First-principles data

Crystal & Symmetry & System & Theory & Remark & Result \\
\hline
gaseous SiH2MeCl & - & name: chloro(methyl)silane & r2SCAN-D4//ωB97X-D3(BJ) & not checked against measurements & vertical ionisation energy (VIE) 10.75 eV; adiabatic ionization energy 10.23 eV \\
InGaZnO$_4$ (amorphous, low density, 5.53 g/cm³) & - & O atom (neighbours Ga at 1.83 Å (which has 4 O), Ga at 1.90 Å (5 O), Zn at 1.97 Å (4 O)), defect-free, melt-quenched sample 4, broadened by 1 eV, energy scale aligned to the experimental peak of ZnO & LAK with a full core hole on r2SCAN geometries & such values missed their lab check; a learned potential made the glass & leading-edge position of the O K-edge XAS at σ$_{abs}$ = 0.25 Mb 532.54 eV; O K-edge XAS intensity-weighted average energy (IWAE, 528–548 eV) 538.59 eV; O K-edge absorption peak energy (single peak) 535.0 eV \\
gaseous Hf(SiH3)Cl3⁻ & - & doublet, anion of: trichloro(silyl)hafnium & ωB97X-D3(BJ) & - & Hirshfeld charge of the hafnium atom 0.32 e; q$_{Hirshfeld}$(SiH3) -0.39 e; Hirshfeld q$_{min}$(Cl) -0.33 e; maximum Cl partial atomic charge (Hirshfeld) -0.30 e; spin population (Hirshfeld) of the hafnium atom 0.79; Hirshfeld-partitioned spin population of the silyl substituent 0.10 \\
the aqueous cleavage of the B-O bond of [B(OH)F2-OSiH3]⁻ (a cluster model of borosilicate glass) by water (helped by H3PO4) & - & 3 further explicit waters, etchant at 1 mol/L, dissociative path & r2SCAN-D4/SMD//B3LYP-D4 & this method missed its lab check & Gibbs free energy of the reactant complex relative to the separated reactants at 25 °C -4.6 kJ mol⁻¹; Gibbs energy of the first transition state relative to the separated reactants (B-O breaks and H transfer, 25 °C) 59.9 kJ/mol; Gibbs free energy of the intermediate (bond cleaved, nothing in its place) relative to the separated reactants at 25 °C 47.7 kJ mol⁻¹; free energy of the product complex with respect to the isolated reactants at 25 °C 2.6 kJ mol⁻¹ \\
gaseous Sc(OH)3 & - & name: trihydroxoscandium & ωB97M-V without VV10//ωB97X-D3(BJ) & - & μ$_{tot}$ 0.00 D \\
one added water molecule (whole or as two hydroxyls) in amorphous Ga2O3 & - & at a site beside a void where it rests at charge 0 as two hydroxyls, with O bonded to Ga at 1.93 Å, Ga at 2.07 Å, Ga at 2.23 Å, and O bonded to Ga at 1.98 Å, Ga at 2.05 Å, Fermi level at the conduction band minimum, against water vapour & r²SCAN & a learned potential made the glass; not checked against measurements, and a related check on crystals missed; without dispersion; one site in one model & formation energy in charge state 0 -1.09 eV \\
m-HfO$_2$(-111) chlorinated to 9.2 Cl per nm² & - & reaction Hf* + 4 Cl* + 2 CH3SH(g) → Hf vacancy + HfCl2(SCH3)2(g) + 2 HCl(g) at a top Hf atom (originally bonded to 4 O and 3 Cl), periodic surface cell, 1.31 nm² in area & ωB97M-V//r2SCAN+rVV10 & r2SCAN+rVV10 missed its lab check on which materials etch; includes the strain of a crowded layer; may include a rearrangement of the surface & overall reaction energy per atom removed 3.18 eV \\
parallel-stacked HfSe$_2$ (top)/GaSe (bottom) bilayer in the AbbA BcA configuration & - & stacking written from the bottom layer up, anion sites capitalized, lattice mismatch fully accommodated by strain & DFT-LDA & not checked against measurements & valence band edge referenced to the upper vacuum level -5.636 eV; CBM energy referenced to the top-surface vacuum level -5.292 eV \\
diamond cubic Si & Fd-3m & vacancy of Si next to a vacancy of Si, charge -1, spin 1/2, about Cs symmetry, nucleus: Si with 4 Si at 2.36 to 2.40 Å, 4.32 Å from the atom with the most spin, mean of 2 alike & PBEsol on HSE06 geometries & the ground state is unsure; may not be the lowest state of this charge; another electronic state than HSE06's; may be spin-contaminated; not the lowest state that a search found & integrated spin magnetization in the atom's Voronoi volume 0.038 electrons \\
(0001)-oriented α-Al$_2$O$_3$ with its surface hydroxylated to 15.3 bridging OH per nm² & - & P atom (in Cl2P; bonded to 2 Cl, and to O of the surface) of reacted PCl3 (split into Cl2P (on O) and HCl (with H from the slab, with no bond to the surface)), adsorbate coverage of 0.73 per nm² & r2SCAN+rVV10 & other products may be lower & P-Cl bond length (min) 2.13 angstrom; largest bond length d(P–Cl) 2.16 angstrom; bond length between adsorbate P and surface O 1.56 angstrom; height h above the top non-H atom of the adsorbate-free slab 1.9 angstrom \\
isolated I⁰–Tl⁰ atom pair & - & stationary Tl atom bombarded by I at the stated lab energy, classical treatment, repulsive wall only, lowest state found & scalar-relativistic r2SCAN & not checked against measurements & S$_n$ at 162 eV 467 eV Å²; S$_n$ at 486 eV 922 eV Å²; S$_n$ at 1621 eV 1800 eV Å²; S$_n$ at 4863 eV 3000 eV Å² \\
B31 RhSi & - & - & r2SCAN + Boltzmann transport & this method missed its lab check & phonon-limited electrical resistivity along a at 373 K 314 μΩ cm; b-axis phonon-limited resistivity at 373 K 31.5 μΩ cm; electrical resistivity due to phonon scattering at 373 K, current along c 85.0 μΩ cm; orientationally averaged phonon-limited resistivity at 373 K 64.3 μΩ cm \\
Sn adatom on Cu(111) & - & not reacted with the substrate & GGA-PBEsol & the same calculation in r2SCAN+rVV10 missed its lab check; the program warned about an electronic state & adsorption energy relative to the isolated gas-phase atom (positive = exothermic) 3.71 eV \\
polar orthorhombic (Pca21) ZrO2 with Sc on 12.5% of the cation sites and Ta on 12.5% of the cation sites & - & stress-free, one quasi-random Zr24Sc4Ta4O64 cell, single domain, axis 1 the long one and 3 along the polarization as counted from fluorite & DFT-LDA & not checked against measurements & elastic stiffness constant C$_{11}$ 392 GPa; elastic stiffness constant C$_{22}$ 389 GPa; elastic stiffness constant C$_{33}$ 370 GPa; elastic stiffness constant C$_{23}$ 130 GPa; elastic stiffness constant C$_{13}$ 121 GPa; elastic stiffness constant C$_{12}$ 159 GPa \\
amorphous In-Ga-O with In:Ga = 1:1 & - & O atom (bonded to 1 In and 2 Ga; 3.13 Å from the defect) at an O vacancy holding one H (charge +1; as H on metal; the missing O was bonded to 2 In and 1 Ga; nearest metals Ga at 1.7 Å, In at 2.1 Å, In at 2.8 Å, Ga at 3.1 Å and Ga at 3.2 Å) & HSE06 on r2SCAN geometries & such values missed their lab check; a learned potential made the glass & electric quadrupole coupling constant C_Q of the O-17 nucleus 4.60 MHz \\
double-layer WSSe with AbA BcB stacking order and S-terminated outer surfaces (planes S, W, Se, Se, W, S) & - & stacking written from the bottom layer up, anion sites capitalized, field D/ε0 applied normal to the layers, positive toward the top, no relaxation in the field & HSE06 on r2SCAN+rVV10 geometries & not checked against measurements & calculated band-gap energy at -2 V/nm 1.917 eV; calculated band-gap energy at 0 V/nm 2.027 eV; calculated band-gap energy at 2 V/nm 1.871 eV \\
a-In$_2$O$_3$ & - & O atom (bonded to 3 In; 3.09 Å from the defect) at interstitial H (charge +1; as a hydroxyl; nearest metals In at 2.6 Å, In at 2.6 Å, In at 2.9 Å, In at 3.0 Å and In at 3.2 Å) & r²SCAN & such values missed their lab check; a learned potential made the glass & electric quadrupole coupling constant C_Q of the O-17 nucleus -2.42 MHz; EFG tensor asymmetry 0.59 \\
InGaZnO4 (R3m) with Si on 11.1% of the In sites (1.4×10²¹ cm⁻³) & - & crystal with Ga and Zn in separate layers, periodic array of neutral dopants, at the undoped r2SCAN lattice, no spin-orbit coupling & HSE06 on r2SCAN geometries & not checked against measurements & Fermi level relative to the conduction band minimum in the rigid-band model of the undoped host with the same number of electrons 1.329 eV; D(E$_F$) for rigid bands of the pure host at matched electron density 2e+21 per eV per cm³ \\
octafluorocyclobutane adsorbed on 4H-SiC(0001), with one H on each top Si atom & - & molecular adsorbate, areal density 1.02 nm⁻² & r2SCAN+rVV10 & - & minimum nonbonded F(ads)···H(surf) distance 2.68 angstrom \\
clean Si0.25Ge0.75(001)-2×1 & - & band of the Si-H stretch of SiH bonded to two Ge and Si (one mode per cell) at the reacting site after the step GeH4(g) → GeH3* + H* (at the two atoms of one dimer (bare Si and bare Si)), computational cell 2.5 nm² in area & rev-vdW-DF2 & the product may have lower forms & mean bond length ⟨r⟩ of the stretching bonds 1.508 angstrom \\
the reaction Co(CO)* → Co* + CO* on Co(0001) & - & - & RPBE//rev-vdW-DF2 & this method puts whole depositions too far uphill & energy of reaction with all species adsorbed separately -0.18 eV \\
manganese impurity at the (11-23)[1-100] symmetric tilt boundary in hexagonal close-packed ruthenium & - & solute coverage of one atom per 0.83 nm² & r²SCAN & only its sign was checked against measurements; the host has moments that may be an artifact & Rice-Wang ΔW$_{sep}$ per solute, most favorable free-surface site on either side of the fracture (< 0 embrittling) -0.55 eV; change in work of separation per area, solute in the most favourable surface site on either side of the fracture -0.11 J/m² \\
reaction RhCp(CO)2* + O* → Rh(cyclo[CCHCHCHCH])(CO)2* + OH* on Rh(111) precovered with 5.1 O per nm² & - & slab area 1.57 × 10⁻¹⁴ cm² per cell & harmonic transition-state theory on rev-vdW-DF2 & this method missed its lab check on clean surfaces' barriers; may be too fast, as any rise to the separated fragments isn't counted & log10 of the forward rate constant in s⁻¹ at 200 °C, per site at unit coverages -3.8; log10 of the forward rate constant in s⁻¹ at 300 °C, per site at unit coverages -0.9; log10 of the forward rate constant in s⁻¹ at 400 °C, per site at unit coverages 1.2 \\
a shorted capacitor of wurtzite Al0.67Sc0.33N (0001) between Al(111) electrodes & - & 8 cation planes thick, ordered alloy with zigzag chains of the rarer cation, fcc Al strained to fit the film, abrupt single-domain model, with 1/3 N removed for each outermost cation at its top interface & PBEsol with a finer k-mesh on r2SCAN+rVV10 geometries & not checked against measurements; an electrode reconstructed & E$_{up}$ − E$_{down}$ per unit area 0.26 J/m² \\
cubic Ir & Fm-3m & tensile axis [100], superimposed isotropic tension held at 2 GPa, remaining stresses relaxed, with the hydrostatically expanded crystal as the stress and strain reference & r²SCAN & past the first instability in r2SCAN & strain enthalpy at 12.5% tensile strain 271.5 meV/atom; strain enthalpy at 15% tensile strain 367.0 meV/atom; strain enthalpy at 17.5% tensile strain 466.8 meV/atom; strain enthalpy at 20% tensile strain 568.8 meV/atom; strain enthalpy at 22.5% tensile strain 670.8 meV/atom; strain enthalpy at 25% tensile strain 771.8 meV/atom \\
the reaction Al(C2H5)(Cp)* → Al(Cp)* + C2H5* on Al/Ni-terminated NiAl(110) & - & - & optB88-vdW//rev-vdW-DF2 & the same calculation in rev-vdW-DF2 missed its lab check & activation energy (E$_a$) relative to the adsorbed reactant state 0.33 eV \\
N(CH$_3$)$_3$_ads → CH$_3$N(CH$_2$)CH$_3$_ads + H_ads on aluminum-terminated Al$_3$Ta(110) & - & - & harmonic transition-state theory on rev-vdW-DF2 & this method missed its lab check on barriers; a lower minimum than the products' lies just after the saddle & log10 of the site-normalized backward rate constant in s⁻¹ at unit coverages, 300 °C 2.9 \\
amorphous In-Ga-O with In:Ga = 1:5 & - & O atom (bonded to 3 Ga; 3.50 Å from the defect) at interstitial H (charge +1; as a hydroxyl; nearest metals Ga at 2.3 Å, Ga at 2.6 Å, Ga at 2.6 Å, Ga at 2.7 Å and Ga at 2.9 Å) & LAK on r2SCAN geometries & such values missed their lab check; a learned potential made the glass & electric quadrupole coupling constant C_Q of the O-17 nucleus 6.15 MHz \\
isolated Al⁰–Co⁰ atom pair & - & state: lowest found, energy reference: free atoms & scalar-relativistic CCSD(T) & not checked against measurements & interaction energy at a separation of 0.15 Å 11781.0 eV; interaction energy at a separation of 0.2 Å 6740.7 eV; interaction energy at a separation of 0.25 Å 4306.1 eV; interaction energy at a separation of 0.3 Å 2826.3 eV; interaction energy at a separation of 0.35 Å 1901.4 eV; interaction energy at a separation of 0.4 Å 1324.0 eV \\
bare Mo(110) & - & C atom (in C4F4; bonded to F and 2 C, and to Mo of the surface) of reacted hexafluorobutadiene (split into C4F4 (on Mo) and 2 × F (on Mo)), coverage 0.89 per nm² & RPBE ΔSCF on r2SCAN+rVV10 geometries & its lab check passed, but had no case like this; other products may be lower & BE(C 1s) relative to the Fermi edge with single-line experimental calibration 286.14 eV \\
the first intermediate in the aqueous cleavage of the Si-N bond of Si(SiH3)(NH2)2-NHSiH3 (a cluster model of silicon-rich nitride) by HF2⁻ & - & 3 further explicit waters, etchant at 1 mol/L, associative path; at this point: adduct & B3LYP-D4/C-PCM & - & Si–N(leaving group) distance 1.738 angstrom; silicon–fluorine distance in the new bond 1.750 angstrom; entering group–reaction centre–leaving group bond angle 90 deg \\
Ti(NH)Br$_3$ on the N/Ti-terminated (100) surface of TiN & - & - & optB88-vdW//rev-vdW-DF2 & the same calculation in rev-vdW-DF2 missed its lab check & formation energy referenced to solid Ti and gas-phase HBr, NH$_3$ and H$_2$ -7.93 eV \\